Simulation summary

At the CHGNet 0.3.0 (machine-learned potential) level, Zn2Ge2PAs3 (P1) (-1% uniaxial strain along [100]) shows a volume of 22.9 Å³ per atom.
At the r2SCAN level, Co21NiPt2 (Immm) (at 3 GPa) shows a density of states within about 0.4 eV of the Fermi level of 0.867 states/eV per atom, a spin polarisation near the Fermi level of -70.15 % and a largest spin moment on one atom of 1.991 μB.
At the r2SCAN level, TiIr2Ni (I-4m2) shows a density of 15.04 g/cm³, a mean distance to the nearest neighbour of 2.636 Å, a lattice constant a of 3.728 Å, a lattice constant c of 7.798 Å and a mean distance from the Ir site to its 12 nearest neighbours of 2.677 Å.
According to PBEsol+D3, H5AsCl2 (Imm2) (remark: without LO-TO splitting) has a top optical phonon of 2079 cm⁻¹.